DFT results

[DFT-PBEsol] TiIr2Ga (space group I4/mmm, #139): lowest optical phonon at the zone centre (negative if imaginary) = 117.8 cm⁻¹
[MACE-MPA-0 (machine-learned potential)] Cd2Hg2SeTe3 (space group P3m1, #156): lowest optical phonon at the zone centre (negative if imaginary) = 20.68 cm⁻¹
[MACE-MPA-0+D3(BJ) (machine-learned potential)] wolframite-type NiMoO4 (space group P2/c), -3% biaxial strain in the (001) plane, other dimensions held (remark: not the ground state): lowest optical phonon at the zone centre (negative if imaginary) = 112.4 cm⁻¹
[DFT-HSE06] HfZrCu2 (space group P4mm, #99): lowest optical phonon at the zone centre (negative if imaginary) = 126.6 cm⁻¹